Computed values

We ran r2SCAN+rVV10 on Si$_{0.5}$Ge$_{0.5}$(100)-(2×1) with one H per dimer atom, after adsorption of 4.9 HCl per nm² (1.23 nm² cell) (remark: a rebuilt layer, which a real surface needn't reach; one random arrangement of the alloy; this method missed its lab check on level shifts) and found that its highest occupied state of the slab's upper half relative to the vacuum level is -5.59 eV and its lowest unoccupied eigenvalue of the upper half of the slab, aligned to the vacuum level is -4.00 eV. When a C atom (bonded to 2 H, C and Zn; C-C 1.52 Å, C-Zn 2.07 Å) of intact adsorbed ZnEt2 on bare (10$\bar{1}$0)-oriented β-Si$_{3}$N$_{4}$ surface (coverage 0.76 per nm²) is calculated with PBEsol ΔSCF on r2SCAN+rVV10 geometries (remark: its lab check passed, but had no case like this; at best metastable, as a reacted form is lower), the binding energy E$_{b}$ of the carbon 1s level with respect to the vacuum level of the surface without adsorbates (calibrated to one measured line) is 289.48 eV. We ran optB88-vdW//rev-vdW-DF2 on cyclo[CH(SiH3)CHCHCHCH] adsorbed on Mo/Si-terminated tetragonal MoSi2(110) (remark: the same calculation in rev-vdW-DF2 missed its lab check; some starts fell apart, so it may be short-lived) and found that its binding energy to the surface (negative if bound) is -2.24 eV and its formation energy E$_{f}$ with respect to gaseous SiH$_{4}$, CH$_{4}$ and H$_{2}$ is 3.72 eV. We ran rev-vdW-DF2//r2SCAN+rVV10 on the reaction Sc(NH3)2* + 3 F* → Sc vacancy + ScF3(NH3)2(g) at a top Sc atom (originally bonded to 6 F) on ScF$_{3}$(100) surface at a six-coordinate site (1.62 nm² cell) (remark: not checked against measurements; a state may be metastable; includes a rearrangement of the surface; the vacancy's form may be peculiar to r2SCAN+rVV10) and found that its E$_{des}$(etch product) is 3.53 eV. We ran rev-vdW-DF2 on atomic Cl adsorbed on Si-terminated tetragonal WSi2(112) precovered with 4.0 N(CH3)2 per nm² (1.24 nm² cell) and found that its shortest Cl–Si bond length between adsorbate and surface is 2.15 Å. When the aqueous reaction Si(NHSiH$_{3}$)$_{2}$(NH$_{2}$)-NH$_{2}$ + HF + HCl (Si–N cleavage, silicon nitride cluster model) (3 further explicit waters, etchant at 1 mol/L, its parts already together, an alternative to the lowest path found, associative path) is calculated with ωB97M-V/C-PCM//B3LYP-D4 (remark: this method missed its lab check; ωB97M-V's Si-N barriers are far below those from measured etch rates), the overall free-energy barrier ΔG‡ (25 °C, largest climb from the reactants or any earlier minimum) is 48.0 kJ/mol. When the elementary step Al(CH$_{3}$)$_{2}$BrCl* → Al(CH$_{3}$)$_{2}$Cl* + Br* on D0₂₃-type ZrAl$_{3}$(110) with Al termination is calculated with r2SCAN+rVV10//rev-vdW-DF2 (remark: this method puts whole depositions too far uphill), the reaction energy at infinite separation of the adsorbed species is -0.57 eV. We ran r2SCAN+rVV10//rev-vdW-DF2 on the reaction CH3CH* → CH3C* + H* on Hf/N-terminated HfN(100) (remark: not checked against measurements) and found that its reaction energy at infinite separation of the adsorbed species is 0.51 eV. When the transition state of the gas-phase oxygen transfer Ir(hfac)(CO) + N2O → IrO(hfac)(CO) + N2 (triplet path; hfac: hexafluoroacetylacetonate) is calculated with ωB97X-D3(BJ), the bond-breaking N···O distance is 1.33 Å, the Mayer bond order of the breaking N–O bond is 1.10, the forming Ir–O bond length is 2.16 Å and the Mayer bond order between the bond-forming Ir and O atoms is 0.52. When a Si atom (bonded to H and 3 C) of intact adsorbed SiHMe3 on pristine (101) facet of anatase TiO$_{2}$ (coverage 0.86 per nm²) is calculated with r2SCAN ΔSCF on r2SCAN+rVV10 geometries (remark: not checked against measurements), the core-level Si 2p3/2 binding-energy shift (relative to Si bonded to H and 3 C in gaseous SiHMe3) is -0.13 eV, the initial-state part of the Si 2p3/2 shift (relative to Si bonded to H and 3 C in gaseous SiHMe3) is 1.08 eV and the final-state (screening) part of the Si 2p3/2 shift (relative to Si bonded to H and 3 C in gaseous SiHMe3) is -1.21 eV. When one impact of a neutral 80 eV Ar atom on (0001) plane of graphite (incident along the normal, aimed at a point 0.1 Å from the middle of the widest gap between the top atoms, on a line that passes 1.32 Å from C at the top and 1.36 Å from C at the top, slab at 0 K, at the moment of the greatest force on the projectile) is calculated with r2SCAN+rVV10 on r2SCAN geometries (remark: not checked against measurements; one trajectory, not a mean), the potential energy referenced to the undisturbed surface and a distant projectile is 28.25 eV. When the gas-phase reaction Hf(NEtMe)(OMe)3 → HfH(OMe)3 + MeN=CHMe is calculated with transition-state theory on PBE0-D3(BJ) (remark: not checked against measurements; the saddle lies below the separated products), the log10 of the high-pressure-limit rate constant in s⁻¹ at 300 °C is -2.9 and the log10 of the high-pressure-limit rate constant in s⁻¹ at 400 °C is -0.5. We ran DFT (PBEsol) on the band of the rock of CH3 bonded to Si (mixed with the antisymmetric Si-C stretch of CH3 bonded to Si; the 3rd highest in wavenumber of 3 such; one mode per cell) at the reacting site after the step O-H* + SiMe3(OEt) → O-SiMe2(OEt)* + CH4 on hydroxylated (101) face of α-cristobalite SiO$_{2}$ with 4.9 OH nm⁻² present as single silanols (1.6 nm² cell) (remark: not checked against measurements; the product may have lower forms) and found that its infrared intensity per cell for polarization perpendicular to the surface is 0.3 km/mol. We ran RPBE//r2SCAN+rVV10 on the ligand transfer F* + AlCl3 → Cl* + AlFCl2, which hands Cl to a top Mg atom (originally bonded to 5 F) on MgF2(110) (1.58 nm² cell) (remark: not checked against measurements; the ligand ends on another atom) and found that its ΔE (separated reactants → separated products) is 0.31 eV. When the cleavage of SiHCl$_{3}$* into SiCl$_{3}$* and H* on the (111) face of Ni/Si-terminated NiSi predosed with 1.9 Me-amd per square nanometre (1.54 nm² cell, Me-amd: N,N'-dimethylacetamidinate) is calculated with rev-vdW-DF2 (remark: this method missed its lab check on clean surfaces' barriers; the layer rearranges into a higher form than its reference, and a lower one may exist; the search may have missed a lower arrangement of the layer; any barrier to entering the layer is left out), the TS energy vs. gas-phase reactant is -0.08 eV. When Sn on As's site in zinc-blende GaAs in F-43m (charge +1, 2 unpaired electrons, no free-carrier scattering, 1e20 defects/cm³) is calculated with r2SCAN + T-matrix and Boltzmann transport (remark: this method missed its lab check on dopants that give free carriers; the defect's scattering is probably a little low; leaves out scattering by the defect's spin or reorientation; rough, as its electronic state depends on the k-points; sensitive to a small gap between the defect's levels), the mean phonon relaxation rate due to defect scattering at 0.5 THz is 0.052 ns⁻¹, the mean phonon relaxation rate due to defect scattering at 1 THz is 1.2 ns⁻¹, the mean phonon relaxation rate due to defect scattering at 1.5 THz is 14 ns⁻¹, the mean phonon relaxation rate due to defect scattering at 2 THz is 92 ns⁻¹, the mean phonon relaxation rate due to defect scattering at 3 THz is 64 ns⁻¹ and the mean phonon relaxation rate due to defect scattering at 4 THz is 19 ns⁻¹. We ran RPBE on rescaled r2SCAN geometries on a free-standing 1.26 nm diameter [111] nanowire of TiN in Fm-3m (96 atoms per repeat, as Ti48N48) and found that its N(E$_{F}$) is 0.476 states/(eV atom). When interstitial oxygen in amorphous indium zinc oxide (In:Zn = 2:1) (at a site where it rests at charge 0 as a peroxide ion, with O bonded to In at 2.16 Å, In at 2.36 Å, In at 2.43 Å, In at 2.57 Å, and O bonded to In at 2.20 Å, In at 2.31 Å, Fermi level at the conduction band minimum, against ½O2) is calculated with DFT (r2SCAN) (remark: a learned potential made the glass; not checked against measurements, and a related check on crystals missed; one site in one model; includes a lasting rearrangement of the glass), the ΔE$_{f}$ (charge 0) is 0.75 eV. When the ($\mathrm{C_{Al}}$ + $\mathrm{La_{Al}}$) complex in sapphire (aluminum oxide) (charge +2, spin 1/2, about C1 symmetry, nucleus: Al with 6 O at 1.80 to 1.98 Å, 1.85 Å from the atom with the most spin) is calculated with PBEsol on HSE06 geometries (remark: the isotropic part lacks core polarization), the ²⁷Al Fermi contact coupling A$_{iso}$ is -17.2 MHz and the axial part b of the aluminum-27 hyperfine interaction (A∥ = A$_{iso}$ + 2b) is -0.78 MHz. When the aqueous reaction Si(OH)3-NHSi(OH)3 + F⁻ + NH4⁺ (Si–N cleavage, silicon nitride cluster model) (1 M pre-complexed etchant, +3 explicit H2O, associative route) is calculated with r2SCAN-D4/SMD//B3LYP-D4 (remark: this method missed its lab check; the change with temperature is unreliable; ωB97M-V's Si-N barriers are far below those from measured etch rates), the log₁₀(k$_{TST}$/s⁻¹) per bond (80 °C, [preassociated etchant] = 1 M) is 6.8. We ran HSE06 on r2SCAN geometries on AlP (F-43m) with Be on 3.12% of the Al sites (7.6×10²⁰ cm⁻³) (periodic array of neutral dopants, at the undoped r2SCAN lattice, no spin-orbit coupling) (remark: not checked against measurements) and found that its E$_{V}$ − E$_{F}$ (undoped host with the same number of holes in jellium) is 0.139 eV. We ran LC-ωPBE-D3(BJ)/SMD//B3LYP-D4 on aqueous Ta-O scission with H$_{2}$O$_{2}$ as the etching species (no O-O cleavage, TaO(OH)$_{2}$-OTaO(OH)$_{2}$ cluster for Ta$_{2}$O$_{5}$) (3 further explicit waters, etchant at 1 mol/L, a path on which the metal first binds the new group) (remark: this method missed its lab check; includes the metal's uptake of water; the metal may hold too few waters; forms with a further bridge, which can be much lower, were left out) and found that its Gibbs free energy of the first intermediate (bond intact, new non-water ligand on the metal) relative to the separated reactants at 25 °C is -90.0 kJ/mol, its second-intermediate free energy referenced to the free reactants (bond not yet broken, entering group other than water bonded to the metal, 25 °C) is -92.2 kJ/mol and its ΔG(TS3, 2 H transfers) vs. separated reactants at 25 °C is -51.2 kJ/mol. When the ($\mathrm{Nb_{Hf}}$ + $\mathrm{V_{O}}$) complex in monoclinic hafnia (charge -3, spin 1, on the O site with 3 Hf at a mean 2.08 Å, about C1 symmetry, nucleus: O with 2 Hf at 1.98 to 2.05 Å and 1 Nb at 2.17 Å, 2.17 Å from the atom with the most spin) is calculated with hybrid DFT (HSE06) (remark: the ground state is unsure), the isotropic hyperfine interaction with the oxygen-17 nucleus is 3.13 MHz, the ¹⁷O anisotropic hfi parameter (A∥ − a)/2 is 0.98 MHz, the quadrupolar coupling constant χ of oxygen-17 is -1.34 MHz, the η$_{EFG}$ is 0.59, the spin density integrated over the atom's Voronoi cell is 0.055 electrons and the spin-up minus spin-down s occupation in the atom's PAW sphere is -0.001 electrons. We ran DFT (r2SCAN) on a Zn atom (neighbours O at 1.92, 1.94 and 2.07 Å; H at 1.62 Å; nearest metal Zn at 2.73 Å; 1.62 Å from the defect) at an O vacancy holding one H (charge -1; as H on metal; the missing O was bonded to 1 In, 1 Ga and 2 Zn; nearest metals In at 2.0 Å, Zn at 2.0 Å, Zn at 2.1 Å, Ga at 2.2 Å and Zn at 3.4 Å) in a-InGaZnO (In:Ga:Zn = 1:1:2) (remark: not checked against measurements; a learned potential made the glass; metals trap two of the electrons, and in HSE06 such forms are almost never as stable as charge +1; without the cell's charged background, about 0.2 eV higher per unit of positive charge; with the core hole its sign may differ) and found that its initial-state Zn 1s core-level binding energy shift relative to the Zn average in the defect-free film is 0.71 eV and its Zn 1s BE shift (initial state only, same atom, defective minus pristine) is 0.62 eV. We ran ωB97M-V/SMD//B3LYP-D4 with no outer waters and a literature proton hydration energy on the aqueous equilibrium [Y(NO3)(H2O)7]²⁺ ⇌ [Y(NO3)(OH)(H2O)5]⁺ + H2O + H⁺ (ligand, in any protonation state: nitrate) (remark: this method missed its lab check; the method's mean absolute error on like measurements is 4.1 log units) and found that its ionisation constant pKa at 25 °C is 5.2 and its standard reaction Gibbs energy at 25 °C is 29.6 kJ/mol. When the aqueous Si(OSiH$_{3}$)(NH$_{2}$)$_{2}$-NHSiH$_{3}$ + H$_{3}$PO$_{4}$ + H$_{3}$O⁺ reaction (Si–N cleavage, silicon oxynitride cluster model) (3 further explicit waters, etchant at 1 mol/L, its parts already together, associative path) is calculated with ωB97M-V/C-PCM//B3LYP-D4 (remark: this method missed its lab check; the change with temperature is unreliable; probably overstates the barrier, as another protonated group would leave first; ωB97M-V's Si-N barriers are far below those from measured etch rates), the log₁₀(k$_{TST}$/s⁻¹) per bond (80 °C, [preassociated etchant] = 1 M) is 5.7 and the log₁₀(k$_{TST}$/s⁻¹) per bond (160 °C, [preassociated etchant] = 1 M) is 6.9. We ran PBE0-D3(BJ) on r2SCAN+rVV10 geometries on the reaction S-S + HCl → S-Cl + H-S of one molecule with one S-S bond in GeS$_{2}$ in non-crystalline form (at one 2.06 Å bond picked for a low transition state, with the attacked S bonded to 1 S and 1 Ge, and the leaving S to 2 S at an angle of 107° to the bond) (remark: barely checked against measurements; a learned potential made the glass; probably about 0.2 eV too low, to judge by coupled cluster on molecules; the highest of 3 saddles; a higher saddle may lie on the way) and found that its reaction barrier measured from the free molecule and the empty glass is 1.23 eV and its activation energy E$_{a}$ from the lowest-energy pre-reaction state at the bond is 1.41 eV. We ran rev-vdW-DF2 on the band of the scissor of CH2 bonded to C and Ru (mixed with the antisymmetric deformation of CH3 bonded to Pt; C-C stretch of CH2 bonded to C and Ru; one mode per cell) at the reacting site after the step Pt(MeCp)Me3 → C9H15Pt* + H* (Pt(MeCp)Me3 dissociates at a C-H bond of the ring's methyl) on bare Ru(0001) (1.0 nm² cell) (remark: not checked against measurements; the product may have lower forms) and found that its infrared intensity per cell for polarization perpendicular to the surface is 0.8 km/mol. When the $\mathrm{Mn_{As}}$ defect in monoclinic arsenic tritelluride (on the 4i site with 6 Te neighbours at a mean 2.88 Å) is calculated with r2SCAN+rVV10 with HSE06 band edges (remark: a charge may not be stable; this method missed its lab check on levels), the E$_{ZPL}$ (hole capture, initial charge -1) is 0.40 eV. When SiH$_{3}$N(CH$_{3}$)$_{2}$* → SiH$_{2}$N(CH$_{3}$)$_{2}$* + H* on Cl-precovered, Si-terminated NiSi$_{2}$(111) (8.7 Cl/nm²) (1.15 nm² cell) is calculated with harmonic transition-state theory on RPBE//rev-vdW-DF2 (remark: the surface itself rearranges; the layer rearranges into a higher form than its reference, and a lower one may exist; may be too fast, as any rise to the separated fragments isn't counted), the base-10 logarithm of the reaction probability per incident gas molecule at 300 °C, if not blocked by the layer is -26.8. We ran PBEsol at r2SCAN's lattice on the ($\mathrm{Ge_{In}}$ + $\mathrm{N_{O}}$) complex in bixbyite indium(III) oxide in Ia$\bar{3}$, #206 (charge +3, C1 symmetry) and found that its N-O bond distance at the defect site is 1.343 Å. When wurtzite GaN with Zn on 6.25% of the cation sites and W on 2.08% of the cation sites (stress-free, one quasi-random Ga44Zn3WN48 cell) is calculated with HSE06 on r2SCAN+rVV10 geometries (remark: this method missed its lab check), the calculated energy gap (counting any defect levels) is 2.43 eV.